Calculations on a two-dimensional (2D) nanosheet of Pt2HfSe6 [C2/m, monoclinic] (1L) with MACE-MPA-0+D3(BJ) (machine-learned potential) yield a ΔHf of -0.54 eV/atom.
Calculations on Pd3Pt2 [Immm, orthorhombic] with SevenNet-l3i5 (machine-learned potential) yield a ΔHf of -0.04 eV/atom.
With DFT-LDA, we obtain for delta-titanium dihydride (remark: doubtful: it includes the strain energy of another functional's geometry) a ΔHf of -0.69 eV/atom. Measurements on it find a formation enthalpy of -144 kJ/mol (cubic, 298 K).
With PBE+D3(BJ), we obtain for ZnPO3 [R3] a ΔHf of -1.50 eV/atom.